With optB88-vdW, we obtain for W3MoTe8 [Pm] an electronic density of states near the Fermi level (within about 0.4 eV) of 0.315 states/eV per atom.
With PBE+D3(BJ), we obtain for the neutral Ga vacancy in GaVTe4 [P2/m] (24-atom supercell) an electronic density of states near the Fermi level (within about 0.4 eV) of 0.623 states/eV per atom, a net μ_spin per cell of 0.002 μ_B and a maximum local spin moment of 0.893 μ_B.
Calculations on substitutional Bi on the Sn site in Cu3Sn [P63/mmc] (1-in-6 replacement) with LDA yield an electronic density of states near the Fermi level (within about 0.4 eV) of 0.263 states/eV per atom.
Calculations on LiCu2P2 [I4/mmm] with PBEsol yield an electronic density of states near the Fermi level (within about 0.4 eV) of 0.202 states/eV per atom.
Calculations on a neutral vanadium-on-Si antisite defect (next to 1 Co and 3 Ni) in V2CoNiSi2 [R3m] (24-atom supercell) with PBEsol yield an electronic density of states near the Fermi level (within about 0.4 eV) of 0.567 states/eV per atom, a spin polarization near the Fermi level of 0.98 %, a net μ_spin per cell of 0.482 μ_B and a maximum local spin moment of 0.133 μ_B.
Calculations on the neutral Si vacancy (site 1 of 6) in Ti3TaSi8 [Cm] (24-atom supercell) with revPBE yield an electronic density of states near the Fermi level (within about 0.4 eV) of 0.303 states/eV per atom.
With r2SCAN, we obtain for Ni substituting for Rh in RhAl3 [P4/mmm] (1 in 8) an electronic density of states near the Fermi level (within about 0.4 eV) of 0.381 states/eV per atom.
With r2SCAN, we obtain for P substituting for C (site 2 of 2) in TaNbC [Cm] (16.7% P) an electronic density of states near the Fermi level (within about 0.4 eV) of 0.367 states/eV per atom.